At the r2SCAN+rVV10 level, Na<sub>2</sub>CaP<sub>2</sub>S<sub>6</sub>·8H<sub>2</sub>O in C2/c shows a bulk over shear modulus of 2.47, a longitudinal sound speed of 4.83 km/s, a transverse sound speed of 2.48 km/s, a mean sound speed of 2.78 km/s, a Debye temperature of 360 K and a minimum lattice thermal conductivity of 1.0 W/(m K).
According to r2SCAN, Cu<sub>2</sub>InAlSe<sub>4</sub> in I-42m has a bulk over shear modulus of 2.48, a longitudinal sound speed of 4.42 km/s, a transverse sound speed of 2.26 km/s, a mean sound speed of 2.53 km/s, a Debye temperature of 265 K and a minimum lattice thermal conductivity of 0.62 W/(m K).
According to r2SCAN, ZrTiTe in Pnma (remark: metallic, and in good metals electrons carry most of the heat) has a bulk over shear modulus of 2.08, a longitudinal sound speed of 5.30 km/s, a transverse sound speed of 2.87 km/s, a mean sound speed of 3.20 km/s, a Debye temperature of 349 K and a minimum lattice thermal conductivity of 0.83 W/(m K).
At the r2SCAN+rVV10 level, La<sub>6</sub>As<sub>3</sub>P<sub>2</sub>Te in C2/m (remark: metallic, and in good metals electrons carry most of the heat) shows a bulk over shear modulus of 1.67, a longitudinal sound speed of 4.72 km/s, a transverse sound speed of 2.72 km/s, a mean sound speed of 3.02 km/s, a Debye temperature of 291 K and a minimum lattice thermal conductivity of 0.59 W/(m K).